DFT results

rSCAN run on hexagonal-diamond Ge (space group P63/mmc), +1% uniaxial strain along [1-100] finished: energy relative to the unstrained structure = 0.825 meV/atom, applied uniaxial stress (σ > 0 for tension) = 1.121 GPa